First-principles data

According to r2SCAN+rVV10, Al$_2$TeS$_2$ in Cc has a density of 3.32 g/cm^3, a signed distance to the hull of all other phases (positive above) of 74 meV per atom and an E$_{coh}$ of 4.17 eV atom⁻¹.
As measured, UN2 (cubic, Fm-3m) has a density of 11.73 g/cm³ (theoretical (full) density). According to r2SCAN+rVV10, CaF2-type UN$_2$ (spin polarization neglected) has a density of 12.20 g/cm^3 and an E$_{coh}$ of 6.82 eV atom⁻¹.
In experiments on CoLaO3 (R-3c), the density is 7280 kg/m³ (298 K, from lattice constants). According to r2SCAN+U, rhombohedral perovskite CoLaO$_3$ has a density of 7.32 g/cm^3 and a signed distance to the hull of all other phases (positive above) of -28 meV per atom.
At the r²SCAN level, Ce$_2$AsN$_2$ in I4/mmm shows a density of 6.53 g/cm^3, an E$_{coh}$ of 5.52 eV atom⁻¹ and a density of states at the Fermi energy of 0.253 per eV per atom.
At the r²SCAN level, the rhenium aluminum silicide Re$_2$AlSi$_3$ in Amm2 shows a density of 10.12 g/cm^3, a signed distance to the hull of all other phases (positive above) of 121 meV per atom, an E$_{coh}$ of 5.78 eV atom⁻¹ and a density of states at the Fermi energy of 0.32 per eV per atom.
According to PBE, the sodium copper selenide NaCu$_2$Se$_2$ in I4/mmm has a density of 5.11 g/cm^3, an E$_{coh}$ of 3.12 eV atom⁻¹ and a density of states at the Fermi energy of 0.57 per eV per atom.
At the r2SCAN+rVV10 level, EuScBi in I4/mmm shows a density of 7.61 g/cm^3, a signed distance to the hull of all other phases (positive above) of -17 meV per atom, an E$_{coh}$ of 3.91 eV atom⁻¹ and a density of states at the Fermi energy of 0.65 per eV per atom.
At the r2SCAN+rVV10 level, TlGeSbO$_6$ in P312 shows a density of 7.74 g/cm^3 and an E$_{coh}$ of 4.43 eV atom⁻¹.
At the r2SCAN+rVV10 level, the barium titanium telluride Ba$_3$TiTe$_5$ in Imm2 shows a density of 6.09 g/cm^3, a signed distance to the hull of all other phases (positive above) of 42 meV per atom, an E$_{coh}$ of 4.32 eV atom⁻¹ and a density of states at the Fermi energy of 0.16 per eV per atom.
According to r²SCAN, ordered Zr$_{0.5}$Ti$_{0.5}$Pd in Pmmn has a density of 8.35 g/cm^3, a signed distance to the hull of all other phases (positive above) of 75 meV per atom, an E$_{coh}$ of 5.21 eV atom⁻¹ and a density of states at the Fermi energy of 0.53 per eV per atom.
In experiments on Na2Al2O(BO3)2 (P-31c), the density is 2.532 g/cm³ (trigonal, powder, calculated from X-ray cell, X-ray Rietveld refinement). According to r²SCAN, Na2Al2O(BO3)2 in P-31c has a density of 2.53 g/cm^3, a signed distance to the hull of all other phases (positive above) of 11 meV per atom and an E$_{coh}$ of 5.97 eV atom⁻¹.
When Sn2S3 (Pnma) is measured, the density is 4.806 g/cm³ (ottemannite, calculated from X-ray cell). At the r2SCAN+rVV10 level, ottemannite Sn$_2$S$_3$ shows a density of 4.67 g/cm^3, a signed distance to the hull of all other phases (positive above) of -2 meV per atom and an E$_{coh}$ of 3.75 eV atom⁻¹.
At the r2SCAN+rVV10 level, the potassium yttrium zinc telluride KYZnTe$_3$ in Cmcm shows a density of 4.92 g/cm^3, a signed distance to the hull of all other phases (positive above) of 15 meV per atom and an E$_{coh}$ of 3.68 eV atom⁻¹.
At the r²SCAN level, the thallium hafnium sulfide TlHf$_3$S$_6$ in P$\bar{6}$2m shows a density of 6.15 g/cm^3, an E$_{coh}$ of 5.51 eV atom⁻¹ and a density of states at the Fermi energy of 0.31 per eV per atom.
According to r2SCAN+rVV10, the cesium palladium platinum sulfide CsPdPtS$_3$ in C2/m has a density of 5.87 g/cm^3, a signed distance to the hull of all other phases (positive above) of -9 meV per atom and an E$_{coh}$ of 4.23 eV atom⁻¹.
In experiments on HgPo (Fm-3m), the density is 11.1 g/cm³ (halite type). At the PBEsol level, HgPo in Fm-3m shows a density of 11.62 g/cm^3 and a density of states at the Fermi energy of 0.59 per eV per atom.
According to rev-vdW-DF2, Zr$_2$CBr$_2$ MXene has a density of 5.89 g/cm^3, a signed distance to the hull of all other phases (positive above) of -121 meV per atom and a density of states at the Fermi energy of 0.24 per eV per atom.
At the r²SCAN level, the lithium magnesium chloride Li$_2$MgCl$_4$ in Cmmm shows a density of 2.19 g/cm^3, a signed distance to the hull of all other phases (positive above) of -1 meV per atom and an E$_{coh}$ of 3.55 eV atom⁻¹.
At the r²SCAN level, the titanium nitride Ti$_4$N$_5$ in C2/m shows a density of 4.65 g/cm^3, an E$_{coh}$ of 6.47 eV atom⁻¹ and a density of states at the Fermi energy of 0.30 per eV per atom.
According to LDA, the iridium tin boride Ir$_6$Sn$_5$B$_2$ in P$\bar{6}$2m has a density of 14.09 g/cm^3 and a density of states at the Fermi energy of 0.21 per eV per atom.
In the lab, MoB2 (P6/mmm) shows a density of 7780 kg/m³ (AlB2 type). According to r²SCAN, α-MoB$_2$ has a density of 7.45 g/cm^3, a signed distance to the hull of all other phases (positive above) of 177 meV per atom and a density of states at the Fermi energy of 0.49 per eV per atom.
Experiment gives Cs2GeCl6 (Fm-3m) a density of 3.45 g/cm³ ((NH4)2PtCl6 type, single crystal). According to vdW-DF-cx, Cs$_2$GeCl$_6$ in Fm$\bar{3}$m has a density of 3.46 g/cm^3 and a signed distance to the hull of all other phases (positive above) of -69 meV per atom.
According to r2SCAN+rVV10, Rh$_7$Si$_6$Te$_8$ in P2$_1$/c has a density of 7.74 g/cm^3, a signed distance to the hull of all other phases (positive above) of 23 meV per atom, an E$_{coh}$ of 4.81 eV atom⁻¹ and a density of states at the Fermi energy of 0.23 per eV per atom.
Experiment gives ZnSiAs2 (I-42d) a density of 4.7 g/cm³ (chalcopyrite). At the r2SCAN+rVV10 level, chalcopyrite ZnSiAs$_2$ shows a density of 4.75 g/cm^3, a signed distance to the hull of all other phases (positive above) of -111 meV per atom and an E$_{coh}$ of 3.42 eV atom⁻¹.
At the r²SCAN level, the potassium lanthanum indium oxide K$_3$La$_2$InO$_6$ in C2/m shows a density of 4.87 g/cm^3, a signed distance to the hull of all other phases (positive above) of 54 meV per atom and an E$_{coh}$ of 4.94 eV atom⁻¹.
At the r²SCAN level, the Tb-Th-Ni compound Tb$_2$ThNi$_2$ in C2/m shows a density of 9.74 g/cm^3, a signed distance to the hull of all other phases (positive above) of -4 meV per atom and a density of states at the Fermi energy of 0.77 per eV per atom.
According to r²SCAN, Er2NiSb2 in P-4m2 has a density of 8.81 g/cm^3, a signed distance to the hull of all other phases (positive above) of 31 meV per atom and a density of states at the Fermi energy of 0.14 per eV per atom.
According to LDA, the rubidium lead fluoride RbPbF$_3$ in R3c has a density of 6.12 g/cm^3.
According to r²SCAN, the sodium platinum oxide Na$_2$Pt$_2$O$_3$ in I4$_1$/amd has a density of 7.52 g/cm^3 and an E$_{coh}$ of 4.00 eV atom⁻¹.
At the r²SCAN level, monoclinic AlGaO$_3$ shows a density of 4.88 g/cm^3, a signed distance to the hull of all other phases (positive above) of 5 meV per atom and an E$_{coh}$ of 5.66 eV atom⁻¹.
According to BEEF-vdW, Li3Ba4AlP2 in R3m has a density of 3.38 g/cm^3 and a density of states at the Fermi energy of 0.36 per eV per atom.
According to r2SCAN+rVV10, the strontium calcium cadmium fluoride SrCa$_3$CdF$_{10}$ in Cm has a density of 4.12 g/cm^3 and an E$_{coh}$ of 5.18 eV atom⁻¹.